| crystal | symmetry | case | method | remark | result |
|---|---|---|---|---|---|
| monoclinic Ba4Ga2O7 | P21/c | Ga-site vacancy, site 4e at 0.07 0.07 0.2 | r2SCAN with HSE06 band edges | - | transition level ε(+2/+3) measured from the VBM 0.41 eV; transition level ε(+2/+3) measured down from the CBM 4.64 eV; transition level ε(+1/+2) measured from the VBM 0.96 eV; transition level ε(+1/+2) measured down from the CBM 4.08 eV; transition level ε(0/+1) measured from the VBM 1.51 eV; transition level ε(0/+1) measured down from the CBM 3.53 eV |
| (001) monoclinic V3(P2S6)2 surface | C2 | terminated by 3 S over P and V and, on the other side, terminated by 3 S over P and 2 V | r2SCAN+rVV10 | - | mean E_surf 0.16 J/m²; cleavage energy per unit area 19.5 meV Å⁻²; tensile surface stress averaged over both faces and all in-plane directions 0.0 N/m |
| ZrBe2 | P6/mmm | dilute Ca solute | r²SCAN | it replaces Zr; with a chemical potential of 0.0 eV for the replaced atom | enthalpy of solution from the pure element 1.98 eV |
| CdSn2Cl6 | C2/m | - | HSE | - | calculated E_g (1L) 4.00 eV |
| orthorhombic NaBC4O8 (NaBOB) | Cmcm | (001) facet, terminated by O over O and C, from the bulk band edges | HSE | - | E_vac − E_CBM 3.58 eV |
| LiVSi2O6 pyroxene | - | interstitial Li diffusion, ion charge: 1, path: the easiest that leads in all three directions | r2SCAN+U on a learned potential's paths | - | migration barrier E_m for 3D percolation 0.89 eV |
| triclinic BiZn2VO6 | P-1 | neutral O-site vacancy, site 2i at 0.14 0.66 0.62, O-rich | r²SCAN | - | formation energy 4.19 eV |
| V2Se9 | C2/c | - | r2SCAN+rVV10 | - | shortest Se–Se distance 2.29 Å; shortest V–Se bond length 2.53 Å |
| (102) monoclinic lanthanum monosilicate surface | - | terminated by 2 O over O, from the bulk band edges | HSE | - | valence band maximum below the vacuum level 7.03 eV |
| (001) monoclinic Y4C7 surface | P21/c | terminated by Y over 2 C, from the bulk band edges | r²SCAN | - | E_vac − E_CBM 2.26 eV |
| Fe0.5Ta0.5B | Cmcm | random alloy | r²SCAN | - | volume 10.0 Å^3/atom |
| rhombohedral Zn3InGaO6 | R3m | Li-for-Zn substitution, site 3a at 0 0 0.12, in the growth that favours it most | r2SCAN with HSE06 band edges | - | charge-state +1 formation energy (E_F at the VB maximum) 1.92 eV; charge-state 0 formation energy (E_F at the VB maximum) 1.97 eV; charge-state -1 formation energy (E_F at the VB maximum) 2.62 eV |
| La4SiAs2Se | P2/m | neutral La vacancy, site 2n at 0.25 0.5 0.25, La-rich | r2SCAN+rVV10 | - | formation energy 5.30 eV |
| (01-12) trigonal Ba10(PO4)6S surface | P-3 | terminated by BaO (out of Ba3O) over O, O (out of PO3), a half-occupied layer of Ba, PO2 (out of PO3), 2 Ba (out of Ba3O) and Ba, from the bulk band edges | HSE | - | valence band maximum below the vacuum level 4.56 eV |
| orthorhombic BaTiO3 (barium titanium oxide) | C2221 | Sm-for-Ba substitution, site 8c at 0.01 0.33 0.1 | r2SCAN with HSE06 band edges | further charges may be stable | non-4f unpaired-electron count for net charge +1 0.00; non-4f unpaired-electron count for net charge 0 1 |
| (10-10) trigonal Sc9Mg3O2 surface | P-3m1 | terminated by a half-occupied layer of Sc over ScMgO, 2 Sc and ScMg | r²SCAN | - | workfunction 3.38 eV |